Computed values

compound & space group & theory & result \\
\hline
HfNbMo$_2$ & P4/mmm, #123 & r2SCAN meta-GGA & minimum Nb–Mo interatomic distance 2.78 Å; minimum Hf–Mo interatomic distance 2.88 Å \\
HfTa$_4$Nb$_2$ & Ama2, #40 & r2SCAN meta-GGA & theoretical band gap with SOC 0.00 eV \\
Mg$_4$ScLa & F$\bar{4}$3m, no. 216 & r2SCAN meta-GGA & per-atom electron population of the occupied La(5d) states 3.0; normalized first moment of the occupied La 5d projected density of states about E$_F$ -1.38 eV; per-atom electron population of the occupied La(4f) states 0.1; normalized first moment of the occupied La 4f projected density of states about E$_F$ -0.63 eV; per-atom electron population of the occupied Sc(3d) states 1.8; normalized first moment of the occupied Sc 3d projected density of states about E$_F$ -0.82 eV \\
Li6Au5Cd & Immm & r2SCAN meta-GGA & L* (CIELAB colour) 92; CIELAB a* (+ red, − green) -1; b* coordinate in CIELAB colour space 1; chroma C* 2 \\
IrCu$_2$ & P$\bar{3}$m1, #164 & r2SCAN meta-GGA & average Ir Bader charge -0.30 e; average Cu Bader charge 0.15 e \\
SrCuPuS$_3$ & Cmcm, #63 & r2SCAN shifted to the HSE06 gap & n(0) 2.59; ion-clamped dielectric constant 6.73; RI at 589 nm 2.52; optical birefringence (λ → ∞) 0.246; Δn(589 nm) 0.746; direct optical absorption onset E$_{onset}$ at 1 μm⁻¹ 1.55 eV \\
CaZnSn & P6$_3$/mmc, #194 & r2SCAN meta-GGA & modulus of rigidity (G) 36.3 GPa; Young's modulus 86.5 GPa; Poisson's ratio σ 0.19; crystal density 4.95 g/cc; bulk modulus −V(∂P/∂V) 41.0 GPa; A^U 0.85 \\
C10H15As5Cu2FeI2 & P-1 & r2SCAN+SOC & valence-band spin-splitting energy 0.00 meV; linear-in-k valence-band spin-splitting parameter 0.00 eV Å; energy separation of the spin-split conduction bands 0.00 meV; conduction-band spin-splitting coefficient α 0.00 eV Å \\